Computed values

With PBEsol+D3(BJ), we obtain for lanthanum aluminium oxide (Imma) (remark: doubtful: it includes the strain energy of another functional's geometry) an energy of formation of -3.47 eV per atom. Measurements on La2Al2O6 (R-3c) find a formation enthalpy of -3588 kJ/mol, or -3.7185 eV/atom (298 K).
With rev-vdW-DF2, we obtain for NbCoSe$_4$ (P-6m2) an energy of formation of -0.54 eV per atom.
With SevenNet-l3i5 (machine-learned potential), we obtain for TaBaPO$_2$ (P4/mmm) an energy of formation of -1.96 eV per atom.
Calculations on ordered ZrSn$_{0.5}$Ge$_{0.5}$O$_4$ (Cmm2) with PBEsol yield an energy of formation of -2.57 eV per atom.
With PET-OMat-S (machine-learned potential), we obtain for MnCdS$_2$ (Cm) an energy of formation of -0.60 eV per atom.
Calculations on Al$_2$Nb$_3$Hf$_3$C$_4$ (P3m1) with r2SCAN yield an energy of formation of -0.82 eV per atom.
With LDA, we obtain for ordered MoS$_{1.25}$Se$_{0.25}$Te$_{0.5}$ (P3m1) (remark: doubtful: it includes the strain energy of another functional's geometry) an energy of formation of -0.84 eV per atom.
Calculations on Ge$_2$VSbS$_5$ (P3m1) with LDA (remark: doubtful: it includes the strain energy of another functional's geometry) yield an energy of formation of -0.41 eV per atom.
With PET-OMat-S (machine-learned potential), we obtain for Co$_2$MoTi (Cmmm) an energy of formation of -0.11 eV per atom.
With PBEsol, we obtain for Ni$_3$PdCo$_2$Fe$_2$ (Pmm2) an energy of formation of -0.03 eV per atom.
Calculations on V$_3$Cr$_4$KO$_{12}$ (R-3) with PBE+U yield an energy of formation of -2.23 eV per atom.
Calculations on cubic antimony sesquioxide with r²SCAN+D4 yield an energy of formation of -1.50 eV per atom. Experiment gives it a formation enthalpy of -336.8 kcal/mol for Sb4O6, or -1.461 eV/atom (senarmontite, cubic).
Calculations on Al$_2$YLaO$_6$ (I-42m) with PBEsol yield an energy of formation of -3.40 eV per atom.
Calculations on Au2PbPSb (Amm2) with r2SCAN (remark: doubtful: it includes the strain energy of another functional's geometry) yield an energy of formation of 0.00 eV per atom.
With PBE, we obtain for Sr2TiSi2O8 (P4bm) an energy of formation of -2.94 eV per atom.
Calculations on ordered Cd$_{0.5}$Zn$_{0.5}$O (P3m1) with LDA (remark: doubtful: it includes the strain energy of another functional's geometry) yield an energy of formation of -1.31 eV per atom.
Calculations on nickel(II) stannate (R3c) with r2SCAN yield an energy of formation of -1.60 eV per atom.
Calculations on t-hafnium(IV) oxide with PBE (remark: doubtful: it includes the strain energy of another functional's geometry) yield an energy of formation of -3.48 eV per atom. Measurements on HfO2 (phase not stated) find a formation enthalpy of -271 kcal/mol (298 K).
With PBE, we obtain for LuAl2GaO6 (R3) an energy of formation of -2.81 eV per atom.
Calculations on Zr$_2$WHfSi$_4$ (Pm) with PET-OMat-S (machine-learned potential) yield an energy of formation of -0.64 eV per atom.
With AM05, we obtain for ordered In$_{0.75}$Al$_{0.25}$P$_{0.5}$As$_{0.5}$ (C2) (remark: doubtful: it includes the strain energy of another functional's geometry) an energy of formation of -0.27 eV per atom.
Calculations on Al$_3$Ru$_3$Ni (Cm) with rSCAN (remark: doubtful: it includes the strain energy of another functional's geometry) yield an energy of formation of -0.47 eV per atom.
Calculations on TaN (P63/mmc) with PBEsol yield an energy of formation of -1.15 eV per atom. Experimentally, TaN (phase not stated) has a formation enthalpy of -58.2 kcal/mol (298 K).
Calculations on ordered W$_{0.5}$Mo$_{0.5}$Se$_{0.25}$Te$_{1.75}$ (Pm) with r2SCAN (remark: doubtful: it includes the strain energy of another functional's geometry) yield an energy of formation of -0.23 eV per atom.